First-principles data

a-In-Zn-O (cation ratio In:Zn = 1:3), O atom (bonded to 4 Zn; 2.91 Å from the defect) at an O vacancy holding two H (charge +2; as one H on metal and a hydroxyl; the missing O was bonded to 3 In and 1 Zn; nearest metals Zn at 2.1 Å, In at 2.1 Å, In at 2.2 Å, In at 2.7 Å and Zn at 2.8 Å)
functional: r2SCAN
remark: not checked against measurements; a learned potential made the glass; without the cell's charged background, about 0.2 eV higher per unit of positive charge; with the core hole its sign may differ
initial-state chemical shift of the O 1s binding energy from its mean in the defect-free film: 0.20 eV
O 1s binding energy shift in the initial-state approximation, relative to the same atom without the defect: 0.10 eV

coincidence interface of RuAl(110) with N-terminated TiN(111), 13:21 coincidence cell, rotation angle 11.3°, TiN strained by 1.7% and -1.2%
functional: RPBE
remark: not checked against measurements; an idealized interface
W_cl inside RuAl (interfacial RuAl layer stays attached): 3.84 J m-2

reaction Si(NCO)2(g) + e⁻ → Si(NCO)⁻(g) + NCO(g)
functional: PBE0-D3(BJ)//ωB97X-D3(BJ)
remark: not checked against measurements
minimum energy thermochemically required for the reaction at 0 K: 3.32 eV

gas-phase dissociative ionization e⁻ + SiH3(NHMe) → SiH3⁺ + NHMe + 2 e⁻
functional: PBE0-D3(BJ)//ωB97X-D3(BJ)
remark: not checked against measurements
minimum energy thermochemically required for the reaction at 0 K: 12.09 eV

clean Ru(0001) surface, reaction C6H15O3Si* + H2 → Si(nPr)(OMe)3 + H* at a full inhibitor layer of trimethoxy(propyl)silane (bound by Si(nPr)(OMe)3 → SiC6H15O3* + ½ H2; 1.9 per nm²), 1.57 nm² periodic slab, gas held at 10 Pa
functional: transition-state theory on rev-vdW-DF2//r2SCAN+rVV10
remark: r2SCAN+rVV10 missed its lab check on layers' densities and losses; the reference surface relaxed to a lower form
E_A (Arrhenius) for volatile product desorption at 250 °C: 0.90 eV
lg(k_des/s⁻¹) for gaseous product desorption, T = 250 °C: 11.1

wz-ZnO with a cation-site Cd concentration of 41.7%, 0 GPa, Zn28Cd20O48 quasirandom supercell, single configuration
functional: r2SCAN
remark: not checked against measurements; the gap is narrow, which makes responses unsure
piezoelectrically stiffened longitudinal sound velocity along the c axis: 5.47 km/s

w-Ga0.67Sc0.33N(0001) capacitor (Al(111) electrodes, shorted, V = 0), 8 cation planes thick, ordered alloy with zigzag chains of the rarer cation, fcc Al strained to fit the film, single domain
functional: RPBE on r2SCAN+rVV10 geometries
remark: the same calculation in r2SCAN+rVV10 missed its lab check; an electrode reconstructed; an interface reacted; includes any change in the interface's bonding
ΔΦ_B for electrons (P away from electrode − P toward electrode): -0.24 eV

the aqueous equilibrium [HfF(OH)3(H2O)3] + HF ⇌ [HfF2(OH)2(H2O)2] + 2 H2O
functional: PBE0-D3(BJ)/SMD//B3LYP-D4 with 12 explicit outer waters
remark: not checked against measurements, and ωB97M-V/SMD's mean absolute error on binding constants is 1.8 log units
log K_eq at 25 °C: 8.2

O_i at the (113) twin boundary in TiSi2 (C54), 1.4 solute atoms per nm², with a the shortest axis and c the longest
functional: r2SCAN
remark: not checked against measurements
E_seg at the most stable site vs. the same site type in bulk TiSi2 (negative if bound): -2.10 eV

the reaction Ta((CH3)3CN)(N(CH3)2)2(NH2)* → Ta((CH3)3CN)(N(CH3)2)2(NH)* + H* on N-terminated ε-TaN(10-11)
functional: optB88-vdW//rev-vdW-DF2
remark: the same calculation in rev-vdW-DF2 missed its lab check
activation barrier relative to the adsorbed reactant: 0.80 eV

wurtzite AlN with Ca on 12.5% of the cation sites and Si on 12.5% of the cation sites, stress-free, one quasi-random Al36Ca6Si6N48 cell, uniform polarization reversal through the layered hexagonal structure
functional: PBEsol
remark: the same calculation in r2SCAN+rVV10 missed its lab check; real films switch at far lower fields
forward intrinsic coercive field (maximum-slope estimate from the switching path): 30.1 MV/cm
intrinsic coercive field for backward switching, from the steepest slope of the energy path: 28.9 MV/cm

two-atom system of uncharged Ba and Au in free space, pair energy minus the sum of the isolated-atom energies, lowest state found
functional: scalar-relativistic r2SCAN
remark: not checked against measurements
interaction energy at a separation of 1.5 Å: 37.45 eV
interaction energy at a separation of 1.6 Å: 23.79 eV
interaction energy at a separation of 1.8 Å: 8.828 eV
interaction energy at a separation of 2 Å: 2.070 eV
interaction energy at a separation of 2.2 Å: -1.074 eV
interaction energy at a separation of 2.4 Å: -2.521 eV

hydroxylated (-111) surface of monoclinic HfO2 with 2.3 terminal and 2.3 bridging OH groups per nm², C atom (in C13H17Hf; bonded to 3 C and Hf; one of 2 alike) of the adsorbed product of the step O-H* + Hf(MeCp)2Me(OMe) → O-Hf(MeCp)2Me* + MeOH, at a coverage of 0.76/nm²
functional: r2SCAN on r2SCAN+rVV10 geometries
remark: the product may have lower forms
Bader charge on C in the ground state: -0.05 e
Q_Bader of C (final state, incl. core-hole charge): -1.26 e
increase in the adsorbate's Bader electron population with the core hole (an overestimate of the charge transfer): 0.13
initial-state C 1s CLS range over like atoms (max − min): 0.08 eV

gas-phase reaction Pt(MeCp)Me3 + H2 → Pt(MeCp)HMe2 + CH4
functional: PBE0-D3(BJ)
size of the imaginary frequency along the reaction coordinate at the transition state: 1182 cm-1
breaking H-H bond length in the transition state: 1.236 Å
breaking Pt-C bond length in the transition state: 2.229 Å
r‡(C···H), forming: 1.490 Å
r‡(Pt···H), forming: 1.680 Å

Al self-diffusion along the Σ13 (510)[001] symmetric tilt grain boundary in fcc Al
functional: r2SCAN
remark: this method missed its lab check
vacancy formation energy of Al: 0.27 eV
self-interstitial formation energy E_f^SIA of Al: 0.18 eV

gaseous W(OH), name: hydroxotungsten
functional: PBE0-D3(BJ)//ωB97X-D3(BJ)
remark: a ground state's spin is unsure
ΔE_elec(sextet − quartet): -0.32 eV

gas-phase dissociative electron attachment e⁻ + ZrCp(OH)3 → Zr(OH)3⁻ + Cp
functional: ωB97M-V//ωB97X-D3(BJ)
remark: not checked against measurements
minimum energy thermochemically required for the reaction at 0 K: 3.73 eV

SiHF3_ads on iridium (111)
functional: rev-vdW-DF2
change in zero-point energy upon adsorption: 0.01 eV
q_Bader(ads): -0.04 e
adsorbate-induced work function change, one adsorbate per 1.03 nm²: 0.11 eV
highest harmonic vibrational frequency of the adsorbate: 2267 cm-1

β-Ga2O3 (C2/m) with Zr on 2.5% of the Ga sites (9.5×10²⁰ cm⁻³), periodic array of neutral dopants, site beside 6 O, at the undoped r2SCAN lattice, no spin-orbit coupling
functional: HSE06 on r2SCAN geometries
remark: not checked against measurements
mean energy of the Zr d level in the conduction band relative to the VBM: 6.43 eV
lower edge of the Zr d level in the conduction band relative to the VBM: 6.13 eV
upper limit of the conduction-band Zr d level above the valence band maximum (VBM): 6.80 eV
Zr d-level occupancy (level in the CB): 0.0 %
fraction of the conduction-band Zr d level localized on Zr: 58 %

wurtzite GaN, vacancy on the N sublattice, defect charge +3, conc. 1E20 cm-3, temp. 300 K, relaxation-time approx., w/o free-carrier scattering
functional: r2SCAN + T-matrix and Boltzmann transport
remark: this method missed its lab check on dopants that give free carriers; the defect's scattering is probably a little low; a lower structure may have been missed; this charge state may not be the stable one
phonon frequency at 50% thermal conductivity accumulation: 1.9 THz
MFP at the 50% point of the phonon thermal conductivity accumulation function: 700 nm

HCl-treated ZnO(10-10) (wurtzite, bare before treatment, 4.5 molecules adsorbed per nm²), removal of one surface atom as H2O(g), surface unit cell of 1.34 nm²
functional: RPBE//r2SCAN+rVV10
remark: not checked against measurements; an upper bound
E_removal (easiest site found, any ligands from the surface): 1.57 eV

c-BN, Y_B center
functional: DD-RSH-CAM
remark: not converged with the cell's size
ZPL of the conduction-band-to-defect transition (initial charge state +1): 5.82 eV
Franck-Condon shift d_FC for capture of an electron by a center of charge +1: 0.78 eV
average phonon energy for electron capture in charge state +1: 113 meV
lower bound on the electron–phonon coupling strength (Huang–Rhys S) for electron capture at defect charge +1: 6.9
classical energy barrier to non-radiative electron capture by the defect in charge state +1: 8.08 eV
luminescence peak if a centre of charge +1 captures an electron radiatively: 5.04 eV

amorphous ZrO2 network, one Kr atom
functional: r2SCAN+rVV10
remark: not checked against measurements; a learned potential made the glass; may be too low, as a cell with no path isn't counted; in some cells a lower path may be missing, or one of the path's saddles is unconfirmed, so the barrier may be too low
4-cell median of the bottleneck energy on the easiest permeation path through the glass, relative to the permeant in vacuum: 6.21 eV
zero-point-corrected permeation barrier (maximum along the most favorable pathway through the glass, referenced to the isolated gas-phase species, median of 4 simulation cells): 6.24 eV
diffusion energy barrier ΔE_diff (top of the easiest pathway through the glass, with the lowest-energy site as zero), median value for 4 cells: 4.19 eV
activation energy for diffusion with ZPE correction (peak of the most favourable route through the glass, measured from the lowest-energy site, median across 4 cells): 4.19 eV

ruthenium adatom on a (110)-oriented, Ru/Si-terminated surface of CsCl-structure RuSi, ideal, unreconstructed surface
functional: PBEsol
remark: the same calculation in r2SCAN missed its lab check on pure metals' adatoms; its lowest form is Ru on Si's site plus Si adatom; uses lower magnetic states in which it wasn't relaxed
migration energy barrier in the [001] direction: 1.15 eV
E_f + E_m, diffusion ∥ [001], stoichiometric, 300 °C: 4.12 eV
E_TS − E(lowest metastable state) on the migration path along [001]: 0.82 eV
migration barrier across [001]: 1.52 eV
effective diffusion barrier across [001], formation energy plus migration barrier, stoichiometric crystal at 300 °C: 4.50 eV
hopping barrier across [001] measured from the deepest metastable state on the hop path: 1.20 eV